First-principles data

When the reaction C4H9S* → C4H9* + S* at a full inhibitor layer of butanethiol (bound by BuSH → C4H9S* + H*; 2.5 per nm²) on TiC(100) (clean surface) (supercell area of 1.21 nm²) is calculated with transition-state theory on r2SCAN+rVV10 (remark: this method missed its lab check on layers' densities and losses; with estimated vibrations), the base-10 logarithm of the forward frequency factor in s⁻¹ at 250 °C is 14.5 and the lg(k_forward/s⁻¹) at 250 °C is 8.6.
We ran transition-state theory on r2SCAN+rVV10 on the reaction C2H3O2* → C2H3O* + O* at a full inhibitor layer of acetic acid (bound by AcOH → C2H3O2* + ½ H2; 5.2 per nm²) on bare cubic TaN(100), distorted (1.54 nm² cell) (remark: this method missed its lab check on layers' densities and losses; a structure isn't fully relaxed; the ideal slab's distortion is peculiar to this cell; with estimated vibrations) and found that its base-10 logarithm of the forward frequency factor in s⁻¹ at 250 °C is 13.5 and its lg(k_forward/s⁻¹) at 250 °C is -7.4.
We ran transition-state theory on r2SCAN+rVV10 on the reaction C8H11O2Si* + H* → C6H6 + C2H6O2Si* at a full inhibitor layer of trimethoxy(phenyl)silane (bound by SiPh(OMe)3 + H* → SiC8H11O2* + CH4O; 2.5 per nm²) on amorphous HfO2 with 6.7 OH per nm² (1.19 nm² cell) (remark: this method missed its lab check on layers' densities and losses; one patch of a glass that a learned potential made; other bonds change too; with estimated vibrations) and found that its base-10 logarithm of the forward frequency factor in s⁻¹ at 250 °C is 13.0 and its lg(k_forward/s⁻¹) at 250 °C is -3.0.